compound; space group; system; functional; result
BaSrPb; P4/nmm, No. 129; on the lattice of BaCaPb; DFT-r2SCAN; "mean distance to the nearest neighbour 3.347 Å; mean distance from the Sr site to its 4 nearest neighbours 3.338 Å"
CrN; P63/mmc; -3% uniaxial strain along [1-100], other dimensions held; DFT-r2SCAN; "mean distance to the nearest neighbour 1.978 Å; shortest distance from Cr to its first shell of neighbours 1.972 Å; longest distance from Cr to its first shell of neighbours 2.010 Å"
ZrGeO4; I41/a, No. 88; -1.5% biaxial strain in the (001) plane, other dimensions held; DFT-r2SCAN; "mean distance to the nearest neighbour 1.821 Å; shortest distance from Zr to its first shell of neighbours 2.119 Å; longest distance from Zr to its first shell of neighbours 2.258 Å"
ZrSn2S4Se2; Cm, No. 8; +2.4% uniaxial strain along [010], other dimensions held; HSE06+D3; "mean distance to the nearest neighbour 2.570 Å; shortest distance from Se to its first shell of neighbours 2.661 Å; longest distance from Se to its first shell of neighbours 2.801 Å"
Au4AgCuAl2; R-3m; +2.25% shear strain between [11-20] and [1-100]; DFT-r2SCAN; "mean distance to the nearest neighbour 2.662 Å; shortest distance from Cu to its first shell of neighbours 2.618 Å; longest distance from Cu to its first shell of neighbours 2.728 Å"
CrB-type YSi; -; +1.5% shear strain between [001] and [010]; DFT-r2SCAN; "mean distance to the nearest neighbour 2.720 Å; shortest distance from Y to its first shell of neighbours 2.952 Å; longest distance from Y to its first shell of neighbours 3.131 Å"
VHf2SSe5; Cm, No. 8; on the lattice of VPt2SSe5; rev-vdW-DF2; "mean distance to the nearest neighbour 2.526 Å; mean distance from the Hf site to its 6 nearest neighbours 2.609 Å"
NiC2N2SeS; Cm, No. 8; spins up-up-down; rev-vdW-DF2; mean distance to the nearest neighbour 1.438 Å
Hg5ZnSe5Te; P3, No. 143; +3% biaxial strain in the (0001) plane, other dimensions held; DFT-r2SCAN; "mean distance to the nearest neighbour 2.658 Å; shortest distance from Zn to its first shell of neighbours 2.525 Å; longest distance from Zn to its first shell of neighbours 2.540 Å"
ScSbS; P4/nmm, No. 129; on the lattice of ScAsS; DFT-r2SCAN; "mean distance to the nearest neighbour 2.576 Å; mean distance from the Sb site to its 4 nearest neighbours 2.603 Å"
Mo8Ni; I4/mmm, No. 139; on the lattice of V8Ni; DFT-r2SCAN; "mean distance to the nearest neighbour 2.528 Å; mean distance from the Mo site to its first shell of neighbours 2.674 Å"
CsGaSe3; Cc; +4.5% shear strain between [100] and [010]; DFT-HSE06; "mean distance to the nearest neighbour 2.642 Å; shortest distance from Cs to its first shell of neighbours 3.679 Å; longest distance from Cs to its first shell of neighbours 4.126 Å"
FeNi3S4; P-43m, No. 215; +3% biaxial strain in the (001) plane, other dimensions held; DFT-PBEsol; "mean distance to the nearest neighbour 2.166 Å; shortest distance from Fe to its first shell of neighbours 2.145 Å; longest distance from Fe to its first shell of neighbours 2.145 Å"
FeTlAl; I4mm, No. 107; on the lattice of FeGeAl; DFT-PBEsol; "mean distance to the nearest neighbour 2.489 Å; mean distance from the Tl site to its 10 nearest neighbours 2.604 Å"
WAsBi; I4/mmm; on the lattice of WSbBi; r²SCAN+rVV10; "mean distance to the nearest neighbour 2.822 Å; mean distance from the As site to its 9 nearest neighbours 2.961 Å"
Sc8Mn3SnN2; Amm2, No. 38; on the lattice of Sc8SnGe3N2; DFT-r2SCAN; "mean distance to the nearest neighbour 2.374 Å; mean distance from the Mn site to its 9 nearest neighbours 2.995 Å"
Y4SSe5; C2/m; on the lattice of Sc4SSe5; DFT-r2SCAN; "mean distance to the nearest neighbour 2.682 Å; mean distance from the Y site to its 6 nearest neighbours 2.735 Å"
CuBiSb; I4mm, No. 107; on the lattice of CuInSb; r²SCAN+D3(BJ); "mean distance to the nearest neighbour 2.807 Å; mean distance from the Bi site to its 13 nearest neighbours 3.243 Å"
ordered Na0.5Li0.5NbTe2; P-3m1, No. 164; on the lattice of NaLiNb2Se4; DFT-PBEsol; "mean distance to the nearest neighbour 2.657 Å; mean distance from the Te site to its 6 nearest neighbours 2.690 Å"
MnTe2; Cmce, No. 64; +1.6% biaxial strain in the (001) plane, other dimensions held; rev-vdW-DF2; "mean distance to the nearest neighbour 2.670 Å; shortest distance from Mn to its first shell of neighbours 2.670 Å; longest distance from Mn to its first shell of neighbours 2.683 Å"
Nb3S4Se2; P3m1, No. 156; on the lattice of Re3S4Se2; r²SCAN+D3(BJ); "mean distance to the nearest neighbour 2.491 Å; mean distance from the Nb site to its 6 nearest neighbours 2.492 Å"
MnIr4Al5; P4/mmm, No. 123; on the lattice of MnCo4Al5; DFT-PBEsol; "mean distance to the nearest neighbour 2.444 Å; mean distance from the Ir site to its 8 nearest neighbours 2.483 Å"
Sc3AlO; Pm-3m, No. 221; +3% biaxial strain in the (111) plane, other dimensions held; DFT-r2SCAN; "mean distance to the nearest neighbour 2.413 Å; shortest distance from O to its first shell of neighbours 2.234 Å; longest distance from O to its first shell of neighbours 2.234 Å"
RuSb; Pnma, No. 62; +2.4% biaxial strain in the (010) plane, other dimensions held; DFT-r2SCAN; "mean distance to the nearest neighbour 2.655 Å; shortest distance from Sb to its first shell of neighbours 2.655 Å; longest distance from Sb to its first shell of neighbours 2.773 Å"